Sm3(BO3)S3 (space group P-1) by r²SCAN → RMS atomic displacement (O, a axis, 298 K) 0.089 Å, O rms displacement from equilibrium along b, ⟨u_b²⟩^(1/2), at 298 K 0.101 Å, O c-axis RMS displacement at 298 K 0.091 Å, RMS atomic displacement (S, a axis, 298 K) 0.084 Å, S rms displacement from equilibrium along b, ⟨u_b²⟩^(1/2), at 298 K 0.081 Å, S c-axis RMS displacement at 298 K 0.081 Å
Zr2Ni2AlBi (space group No. 122) by r²SCAN → largest ωLO among the polar modes 310 1/cm
sodium manganese orthosilicate (space group No. 7) by r²SCAN+U (remark: without LO-TO splitting) → highest Γ-point phonon frequency 938 1/cm
CaSn5Se6 (space group No. 12), conduction-band electrons by HSE06 + spin-orbit coupling → maximum S²σ/τ at 300 K for abs(S) ≥ 100 μV/K 7.6 ×10¹⁰ W/(m K² s)
Rb2Ba3Cu2Sb2S10 (space group No. 12) by r²SCAN + spin-orbit coupling (remark: The undoped crystal's own electrons and holes change the coefficient by 10 μV/K or more up to 10¹⁸ per cm³ at 900 K, and the second set's often at heavier doping and lower temperature too. Those values hang on the gap, and on giving electrons and holes the same relaxation time. r2SCAN usually makes a gap too narrow. HSE06 gives these bands a gap of 2.30 eV) → intrinsic carrier conc. (T = 900 K) 5.7e+16 per cm³
Cu2CdGeTe2Se2 (space group No. 5), hole transport by HSE06 + spin-orbit coupling → thermoelectric power at 600 K and a carrier density of 1e+18 cm⁻³ 537 μV K⁻¹, thermoelectric power at 600 K and a carrier density of 1e+19 cm⁻³ 344 μV K⁻¹, thermoelectric power at 600 K and a carrier density of 1e+20 cm⁻³ 177 μV K⁻¹, thermoelectric power at 600 K and a carrier density of 1e+21 cm⁻³ 77 μV K⁻¹
KMgP (space group P4/nmm), electrons by r²SCAN + spin-orbit coupling → (S²σ/τ)_max at T = 300 K 8.4 ×10¹⁰ W/(m K² s), (S²σ/τ)_max at T = 600 K 30 ×10¹⁰ W/(m K² s), (S²σ/τ)_max at T = 900 K 61 ×10¹⁰ W/(m K² s)
Ba3Ru2O9 (space group No. 167) by r²SCAN → total magnetic moment per atom 0.29 Bohr magnetons per atom